Calculated properties

1. O diffusion in Rh toward the stepped (211) surface, the most weakly bound atom of an adsorbed layer of 9.9 O atoms/nm² (7 per cell), with the others left on the surface, from its most stable site 2.15 to 4.3 Å deep to that up to 2.15 Å deep: rev-vdW-DF2 (remark: not checked against measurements; a whole plane shifted sideways, so it may depend on the slab's size; a lower route may have been missed; not the effective barrier, as the route passes a lower minimum that would trap the atom) E_TS − E_IS without zero-point energy 1.41 eV
2. silanol-terminated SiO₂ (α-cristobalite, (101) face) with 4.9 single ≡Si–OH sites per nm², F atom (in F4W; bonded to W; one of 2 alike) of the adsorbed product of the step O-H* + O-WF5* → (O)2WF4* + HF (earlier: WF6 binds at O-H and loses F as HF), coverage 0.61 per nm²: r2SCAN ΔSCF on r2SCAN+rVV10 geometries (remark: not checked against measurements; the product may have lower forms) initial-state contribution to the F 1s core-level shift relative to F bonded to W in gas-phase WF₆ -1.00 eV
3. TaN/o-Hf₀.₅Zr₀.₅O₂/TaN stack in short circuit ((001)-oriented Pca2_1 film, Ta-terminated (111) electrodes), 8 cation planes thick, ordered alloy, rock-salt TaN strained to fit the film, abrupt single-domain model, polarization counted from cubic fluorite, with 1/2 O removed and 1/2 N added for each outermost cation at its top interface, polarized away from the top interface, at the interface that the polarization points away from: r2SCAN+rVV10 (remark: not checked against measurements; an electrode reconstructed) N_contacts/A for O(film)–Ta(electrode) 11.4 per nm², d_min(O_film–Ta_electrode) 2.12 Å, average O–Ta contact length (O in the film, Ta in the electrode) 2.17 Å, N_contacts/A for N(film)–Ta(electrode) 11.4 per nm², d_min(N_film–Ta_electrode) 2.14 Å, average N–Ta contact length (N in the film, Ta in the electrode) 2.18 Å
4. α-aluminium oxide [R3̄c, No. 167], iridium atom occupying an aluminum lattice site, charge -1, spin 1/2, about C1 symmetry: DD-PBE0 on HSE06 geometries total aluminum spin population 0.00 electrons, total iridium spin population 0.74 electrons, total oxygen spin population 0.26 electrons
5. ferroelectric LiTaO3 [R3c], Cd on Li's site: r2SCAN unpaired-electron count n_unp at a net charge of +1 0.0, unpaired-electron count n_unp at a net charge of 0 1
6. SiHI2 adsorbed on Ru/Si-terminated CsCl-type RuSi(110) precovered with 6.2 CO per nm², 0.97 nm² cell: optB88-vdW//rev-vdW-DF2 (remark: the same calculation in rev-vdW-DF2 missed its lab check on clean surfaces) energy of formation from HI(g), SiH₄(g) and H₂(g) -2.70 eV, change in adsorption energy relative to the clean surface (positive = weaker binding) 0.74 eV
7. reaction CoCp(CO)2* → Co(CO)2* + (Cp)* on Si-terminated CoSi2(111) precovered with 6.1 Co per nm², 1.49 nm² cell: harmonic transition-state theory on rev-vdW-DF2 (remark: this method missed its lab check on clean surfaces' barriers; may be too fast, as any rise to the separated fragments isn't counted; DFT didn't follow the whole path) log10 γ at 300 °C, γ = reaction probability per gas-surface collision 0.0
8. a-InGaZnO (In:Ga:Zn = 5:1:3), Zn atom (bonded to 5 O; to 4 O without the defect; 2.74 Å from the defect) at interstitial H (charge +1; as a hydroxyl; nearest metals In at 2.5 Å, In at 2.6 Å, Zn at 2.6 Å, In at 2.7 Å and Zn at 2.7 Å): LAK on r2SCAN geometries (remark: such values missed their lab check; a learned potential made the glass) ⁶⁷Zn quadrupole coupling C_Q (eQV_zz/h) 24.6 MHz
9. thermal ALD of CuAl2 on Al/Cu-terminated θ-CuAl2(101) from Cu(dmap)2, then AlCl3, then H2, doses: 10 Pa for 2 s then 100 Pa for 10 s then 100 Pa for 10 s, with 5 s purges, dmap: 1-dimethylamino-2-propoxide: a mean-field microkinetic model on r2SCAN+rVV10//rev-vdW-DF2 (worse than guessing on published processes) (remark: this model missed its lab check; the precursor already loosens a ligand as it lands; the model has no sink for the precursor's carbon, so any that stays limits growth; saturation is unsure, as dense layers rebuild the surface; no growth of CuAl2, with solid Al2O3 favoured; that may be false, as this functional puts deposition too far uphill; not yet steady) net Al GPC at 400 °C 0.011 atoms/nm², net Cu GPC at 400 °C 0.019 atoms/nm²
10. In-Ga-O in the amorphous phase (In:Ga at. ratio 1:2), In atom (neighbours O at 2.02, 2.07, 2.17, 2.18 and 2.24 Å; nearest metal Ga at 3.08 Å; 3.07 Å from the defect) at an O vacancy (charge +2; the missing O was bonded to 1 In and 2 Ga; nearest metals Ga at 2.4 Å, In at 2.5 Å, Ga at 2.5 Å, In at 3.1 Å and Ga at 3.6 Å): r2SCAN (remark: not checked against measurements; a learned potential made the glass; includes a lasting rearrangement of the glass; without the cell's charged background, about 0.2 eV higher per unit of positive charge; with the core hole its sign may differ) initial-state In 1s core-level binding energy shift relative to the In average in the defect-free film 0.05 eV, initial-state ΔBE(In 1s) vs. the same atom without the defect -0.48 eV
11. beta-Ga2O3 [C2/m], Nb on Ga's site, charge +1, spin 1/2, on the Ga site with 6 O at a mean 2.00 Å, about Cs symmetry, nucleus: Nb with 6 O at 1.97 to 2.14 Å, part of the defect and with the most spin: PBEsol on HSE06 geometries (remark: transition-metal guests' couplings missed their lab check; much of the isotropic part may be the PAW potential's error; the PAW potential put a test molecule's isotropic part far off; the orbital term is left out, and may be large) ⁹³Nb isotropic hyperfine coupling constant -7.91 MHz
12. hydroxylated monoclinic HfO2(-111), with 2.3 terminal OH and 2.3 bridging OH per nm², Zr atom (in C4H13N2OZr; bonded to O and 2 N, and to 2 O of the surface) of the adsorbed product of the step O-Zr(NMe2)3* + H2O → O-Zr(NMe2)2(OH)* + HNMe2 (earlier: Zr(NMe2)4 binds at O-H and loses NMe2 as HNMe2), coverage 0.76 per nm²: r2SCAN+rVV10 (remark: the product may have lower forms) d_Zr-O 1.96 Å, d_min(Zr–N) 2.18 Å, longest Zr–N bond length 2.21 Å, shortest Zr–O bond length to the surface 1.94 Å, distance from Zr to the farthest surface O atom bonded to it 2.18 Å, vertical position with respect to the top non-H surface atom prior to adsorption 0.9 Å
13. O_i in the interface region of Al₂O₃ on Ga-terminated GaAs(001), 8.1 Å into the GaAs from interface 2, the lower cation-terminated (001) face of GaAs against Al2O3, bonded to 1 As + 1 Ga at charge 0, bonded to 4 Ga at charge -2: HSE06 (remark: one site in one model) total spin magnetisation in charge state -1 1 μB, minimum bond length at the O atom (O–Ga bond), charge state -1 1.939 Å, partial charge of the oxygen atom from intrinsic atomic orbitals, charge state -1 -0.80 e, largest local magnetic moment by Hirshfeld analysis, on As, charge state -1 0.31 μB
14. amorphous In-Ga oxide (In:Ga = 2:1), Ga atom (neighbours O at 1.82, 1.86 and 1.94 Å; H at 1.66 Å; nearest metal In at 3.16 Å; 1.66 Å from the defect) at an O vacancy holding one H (charge +1; as H on metal; the missing O was bonded to 2 In and 1 Ga; nearest metals Ga at 1.9 Å, In at 2.1 Å, In at 2.4 Å, Ga at 3.0 Å and In at 3.1 Å): HSE06 ΔSCF on r2SCAN geometries (remark: not checked against measurements; a learned potential made the glass; without the cell's charged background, about 0.2 eV higher per unit of positive charge) Ga 2p core-level binding energy shift relative to the Ga average in the defect-free film 0.40 eV
15. titanium [P6₃/mmc, No. 194], chlorine in an interstitial position, under 1 bar of Cl2, if no compound forms: PBEsol on rescaled r2SCAN geometries (remark: not checked against measurements; beyond the dilute limit, so only a formal value) log10 of the chlorine solubility (atoms per host atom) at 100 °C 4.3, log10 of the chlorine solubility (atoms per host atom) at 400 °C 0.2, log10 of the chlorine solubility (atoms per host atom) at 800 °C -1.7
16. Si–O bond cleavage in water of the SiON model cluster Si(NH₂)(OH)₂–OSiH₃ by HF with added HCl, 3 further explicit waters, etchant at 1 mol/L, its parts already together, associative path: r2SCAN-D4/SMD//B3LYP-D4 (remark: this method missed its lab check; the change with temperature is unreliable; probably overstates the barrier, as another protonated group would leave first) log10 of the reaction rate per bond in 1/s from the Eyring equation at 80 °C with the preassociated etchant complex at 1 M 6.7
17. gaseous SbH2(OSiMe3)⁺, doublet, in loosely held pieces, cation of: dihydrido(trimethylsiloxo)antimony: ωB97X-D3(BJ) shortest Sb–H interatomic distance 2.490 Å, distance between Sb and O 1.847 Å
18. V_O–2H complex near the Si₄O₅N₂/Si(001) interface, 4.7 Å into the amorphous Si4O5N2 from interface 1: HISS (remark: one site in one model; the defect moves or rebonds away from this site; its rebonding leaves an atom further out short of a bond; its depth differs with its charge; not checked against measurements) energy change on passivation, with atoms exchanged with H₂ molecules and the Fermi level at the centre of the silicon band gap (negative if energy is released) -3.00 eV
19. O vacancy near an interface of the HfO₂/SiO₂/Si(001) stack, 0.9 Å into the amorphous HfO2 from interface 3, the second interface of SiO2 with HfO2, at a site bonded to 2 Hf + 1 Si, Fermi level at the VBM of Si, against O2 molecules: r2SCAN (remark: one site in one model; includes a wider rearrangement of the stack; its rebonding leaves an atom further out short of a bond; not converged with the cell's size; a lower structure may be missing; not checked against measurements) formation energy of the defect with charge q = +2 5.17 eV
20. magnesia, hydrogen in an interstitial position complexed with a gallium atom occupying a magnesium lattice site, charge 0, C3v symmetry: PBEsol at r2SCAN's lattice length of the defect's H-Ga bond 1.469 Å
21. zinc(II) oxide, molybdenum atom occupying a zinc lattice site, net spin 1 μB at charge +3 and 2 μB at charge +2: r2SCAN + one-dimensional multiphonon theory with HSE06 coupling (remark: other routes probably dominate; the repulsion is overstated; such values missed their lab check badly, and real capture can be far faster) hole trapping cross-section at 300 K, direct multiphonon mechanism, trap charge +2 before capture 1.9e-24 cm²
22. a-InGaZnO (In:Ga:Zn = 1:2:1), O atom (bonded to 1 Ga and 3 Zn; 2.47 Å from the defect) at interstitial H (charge -1; as H on metal; nearest metals Zn at 1.7 Å, Ga at 1.9 Å, Zn at 2.4 Å, Ga at 2.5 Å and In at 3.4 Å): r2SCAN (remark: not checked against measurements; a learned potential made the glass; usually not the lowest form at this charge; without the cell's charged background, about 0.2 eV higher per unit of positive charge; with the core hole its sign may differ) initial-state O 1s core-level binding energy shift relative to the O average in the defect-free film -0.04 eV, initial-state ΔBE(O 1s) vs. the same atom without the defect -0.36 eV
23. the aqueous cleavage of the Si-N bond of Si(NH2)(OH)2-NH2 (a cluster model of silicon nitride) by HF with H3PO4, 3 further explicit waters, etchant at 1 mol/L, its parts already together, associative path: LC-ωPBE-D3(BJ)/SMD//B3LYP-D4 (remark: this method missed its lab check) ΔG(separated reactants → reactant complex) at 25 °C -12.2 kJ/mol, ΔG‡(TS1) vs. separated reactants (Si–O formation, 25 °C) -2.5 kJ/mol, relative Gibbs energy of intermediate 1 (adduct, 25 °C, separated reactants = 0) -82.3 kJ/mol, ΔG(TS2) vs. separated reactants (Si–F formation, 2 H transfers, 25 °C) -34.9 kJ/mol, ΔG of the second intermediate vs. separated reactants (adduct, 25 °C) -104.8 kJ/mol, TS3 free energy vs. free reactants (Si-O bond rupture, 25 °C) -44.8 kJ/mol
24. HF₂⁻-induced rupture of the Si–Si bond in the model SiGe cluster SiF₃-Si(SiH₃)₂GeH₃ in water, 3 further explicit waters, etchant at 1 mol/L, associative path: r2SCAN-D4/SMD//B3LYP-D4 (remark: this method missed its lab check; the change with temperature is unreliable) log10 of the Eyring rate constant per bond (s⁻¹) at 80 °C and 1 M etchant 8.1